First-principles data

crystal & symmetry & case & theory & remark & isotropic ⁵⁷Fe hyperfine coupling a [MHz] & axial ⁵⁷Fe hyperfine coupling b (A∥ = a + 2b) [MHz] \\
\hline
zinc-blende SiGe & - & Fe in an interstitial position, an ordered alloy, charge +1, spin 3/2, about C3v symmetry, nucleus: Fe with 4 Si at 2.45 to 2.50 Å and 6 Ge at 2.77 to 2.85 Å, part of the defect and with the most spin & PBEsol on HSE06 geometries & transition-metal guests' couplings missed their lab check; the orbital term is left out, and may be large & -10.9 & 0.68 \\
α-Al$_2$O$_3$ & - & Fe in an interstitial position, charge +3, spin 1/2, about Ci symmetry, nucleus: Fe with 6 O at 1.88 to 1.89 Å and 2 Al at 2.27 Å, part of the defect and with the most spin & PBEsol on HSE06 geometries & transition-metal guests' couplings missed their lab check; the orbital term is left out, and may be large & -14.6 & 17.9 \\
4H-SiC & - & Fe-for-Si substitution, 4H polytype, charge 0, spin 2, on the hexagonal site of Si, about Cs symmetry, nucleus: Fe with 4 C at 1.98 Å, part of the defect and with the most spin & r2SCAN on HSE06 geometries & transition-metal guests' couplings missed their lab check; the orbital term is left out, and may be large & -5.35 & -2.10 \\
rutile (TiO$_2$) & - & Fe-for-Ti substitution, charge -2, spin 2, about D2h symmetry, nucleus: Fe with 6 O at 2.04 to 2.10 Å, part of the defect and with the most spin & DD-PBE0 on HSE06 geometries & transition-metal guests' couplings missed their lab check; the orbital term is left out, and may be large & -20.9 & 4.92 \\
rutile SnO$_2$ & P4$_2$/mnm & Fe-for-Sn substitution, charge 0, spin 2, about D2h symmetry, nucleus: Fe with 6 O at 1.91 to 2.06 Å, part of the defect and with the most spin & DD-PBE0 on HSE06 geometries & transition-metal guests' couplings missed their lab check; the orbital term is left out, and may be large & -17.4 & 2.77 \\